Simulation summary

| crystal | space group | theory | formation energy [eV/atom] |
|---|---|---|---|
| CoVP2 | P63/mmc | DFT-PBE | -0.66 |